{"compound": "a-SiO₂ with 4.1 surface OH sites per nm²", "system": "band of the Si-O stretch of OH bonded to Si (3 modes per cell) at the reacting site before the step O-H* + Si(nPr)(OMe)3 → O-Si(nPr)(OMe)2* + MeOH, computational cell 1.5 nm² in area", "method": "rev-vdW-DF2", "remark": "one small patch, and a learned potential made the glass", "mean length of the stretching bonds [Å]": 1.641}